Simulation summary

Calculations on Ba_Sr in SrMg4Ge3 in P4/mmm (1 in every 4 substituted) with SCAN+rVV10 (remark: doubtful: it includes the strain energy of another functional's geometry) yield a substitutional energy of -0.20 eV.
Calculations on S substituting for As in InGa5P4As2 in C222 (1 in 4) with r²SCAN+D3(BJ)-ATM yield a substitutional energy of 0.47 eV.
Calculations on Cd_Al (next to 8 Al, 2 Nb, 1 Ta and 1 W) in TaNbWAl9 in Fmm2 (1 in every 27 substituted) with r2SCAN yield a substitutional energy of 0.92 eV.
With PBEsol, we obtain for Ta_W in calcium wolframate (CaWO4) in I41/amd (1 in every 6 substituted) (remark: doubtful: two programs disagree under PBEsol) a substitutional energy of 1.19 eV.
With r2SCAN, we obtain for Ga substituting for Si in Hf3Ni4Ge2Si2 in C2/m (1 in 6) a substitutional energy of 0.82 eV.
Calculations on Si_Sb (next to 4 In) in In3Ga3As4Sb2 in Pmm2 (1 in every 4 substituted) with r²SCAN+D3(BJ) yield a substitutional energy of 0.91 eV.
Calculations on Ir_Pt in Pt2CuAl2 in P4/mbm (1 in every 12 substituted) with SOGGA (remark: doubtful: it includes the strain energy of another functional's geometry) yield a substitutional energy of 0.42 eV.
Calculations on Sn_N in Ag3NO3Se in R3c (1 in every 4 substituted) with OFR2 (remark: doubtful: it includes the strain energy of another functional's geometry) yield a substitutional energy of -0.36 eV.
Calculations on Pb_Zn in zinc metagermanate ilmenite (1 in every 8 substituted) with WC (remark: doubtful: it includes the strain energy of another functional's geometry) yield a substitutional energy of 2.59 eV.
Calculations on Al_Pb (site 1 of 2) in PbCdSe2 in C2/m (1 in every 12 substituted) with r2SCAN (remark: doubtful) yield a substitutional energy of 0.51 eV.
Calculations on Sc substituting for Al in BaAl2O4 in P6322 (1 in 12) with r2SCAN yield a substitutional energy of -0.02 eV.
Calculations on Mo_Ti in Ti2WNi in Fm-3m (1 in every 16 substituted) with PBEsol yield a substitutional energy of 0.44 eV.